Computed values

1. Bi2 Mn1 Te4, 2D sheet, parallel-stacked bilayer, Te on top of Te: DFT-LDA electron affinity 4.5 eV